First-principles data

| crystal | space group | system | method | remark | magnetic moment [μB/atom] |
|---|---|---|---|---|---|
| ilmenite NiTiO3 | R-3 | (11-20) surface, 10.0 Å film | LDA+U | not the ground state | 0.40 |
| (010) CuNiRu surface | Imm2, No. 44 | thickness t = 7.2 Å | GGA-PBEsol | - | 0.38 |
| In2MnTeO8 | Cmmm | - | r2SCAN+rVV10 | - | 0.25 |
| (100) CrHfN surface | P4/nmm, No. 129 | thickness t = 9.3 Å | MS1 | doubtful | 0.23 |
| CoMg₄ | C2/c, No. 15 | - | LDA+SOC | - | 0.15 |
| Al₃CoNiRh | P4mm, No. 99 | - | r²SCAN | - | 0.13 |
| Ti4PtZn | - | (101) film, about 9 Å thick, with Mn for the outermost Ti | GGA-PBEsol | - | 0.62 |
| Br₂Cl₂LiMnNa | Pm, No. 6 | - | r2SCANh | - | 0.71 |